First-principles data

crystal, space group, theory, "e_33,max [C m⁻²]", maximum longitudinal piezoelectric strain coefficient [pC/N], largest g_33 over all crystal orientations [mV m/N], largest shear component of the piezoelectric tensor d_ij [pC/N], piezoelectric d coefficient for hydrostatic loading [pC/N], maximum electromechanical coupling coefficient k_t² [%]
Mg2Cd3Se5, #36, DFT (r2SCAN), 0.31, 7.2, 89.2, 10.9, 0.3, 1.5
Ag2O3, Fdd2, DFT (r2SCAN), 0.32, 3.8, 30.6, 8.5, 1.2, 0.7